Simulation summary

r2SCAN run on amorphous InGaZnO₄ with a low mass density of 5.24 g cm⁻³, O atom (bonded to 2 In and 1 Zn; 3.50 Å from the defect) at an O vacancy holding two H (charge 0; as two H on metals; the missing O was bonded to 2 In and 2 Zn; nearest metals In at 1.9 Å, In at 2.2 Å, Zn at 2.3 Å, Zn at 2.3 Å and Ga at 3.4 Å) (remark: such values missed their lab check; a learned potential made the glass) finished: ¹⁷O quadrupolar coupling constant C_Q = 5.31 MHz, asymmetry parameter η of the electric field gradient tensor = 0.58